trigonal hafnium zirconium nitride Hf2ZrN2 in P-3c1
functional: r2SCAN meta-GGA
surface energy weighted by Wulff facet area fractions: 2.104 J m⁻²
fraction of the Wulff shape covered by the predominant {hkl} family: 63 %
flatness of the equilibrium crystal shape: 1
elongation ratio of the Wulff shape: 1.15
equilibrium crystal shape (ECS) sphericity Ψ: 0.94
E_form (5 nm NP): -1.327 eV atom⁻¹

tetragonal zirconium copper antimonide Zr2CuSb3 in P-4m2
functional: DFT (PBEsol)
remark: with most of the surface rearranged
surface energy weighted by Wulff facet area fractions: 1.04 J m⁻²
fraction of the Wulff shape covered by the predominant {hkl} family: 43 %
flatness of the equilibrium crystal shape: 1.276
elongation ratio of the Wulff shape: 1
equilibrium crystal shape (ECS) sphericity Ψ: 0.91
E_form (5 nm NP): -0.334 eV atom⁻¹

trigonal iron aluminum germanide Fe3Al2Ge in P-3m1
functional: r2SCAN meta-GGA
surface energy weighted by Wulff facet area fractions: 1.46 J m⁻²
fraction of the Wulff shape covered by the predominant {hkl} family: 50 %
flatness of the equilibrium crystal shape: 1
elongation ratio of the Wulff shape: 1.15
equilibrium crystal shape (ECS) sphericity Ψ: 0.95
E_form (5 nm NP): 0.077 eV atom⁻¹

Y2Fe2Ga2C in C2/m
functional: DFT (PBEsol)
surface energy weighted by Wulff facet area fractions: 1.66 J m⁻²
fraction of the Wulff shape covered by the predominant {hkl} family: 24 %
flatness of the equilibrium crystal shape: 1.418
elongation ratio of the Wulff shape: 1.03
equilibrium crystal shape (ECS) sphericity Ψ: 0.91
E_form (5 nm NP): -0.294 eV atom⁻¹